Calculated properties

the entrance-channel complex of the gas-phase W(CO)₅ + HF → WHF(CO)₅ oxidative addition (multiplicity: singlet) was studied in ωB97X-D3(BJ), where its F–H separation for the bond that undergoes scission in the reaction equals 0.93 Å, its Mayer bond index of the F-H bond that the reaction cleaves equals 0.93, its W-F internuclear distance for the bond formed in going from reactants to products equals 2.44 Å, its tungsten-fluorine bond order from Mayer analysis for the bond that the reaction forms equals 0.17, its W-H internuclear distance for the bond formed in going from reactants to products equals 2.92 Å and its tungsten-hydrogen bond order from Mayer analysis for the bond that the reaction forms equals 0.00.
Within ωB97X-D3(BJ), the transition state of the gas-phase oxidative addition RhCp(CO) + HF → RhHCpF(CO) (singlet reaction channel) is found to have a r_F–H (breaking bond) of 1.33 Å, a bond order (Mayer) of the F–H bond undergoing cleavage of 0.33, a r_Rh–F (forming bond) of 2.10 Å, a Mayer bond order of the developing rhodium–fluorine bond of 0.39, a r_Rh–H (forming bond) of 1.59 Å and a Mayer bond order of the developing rhodium–hydrogen bond of 0.58.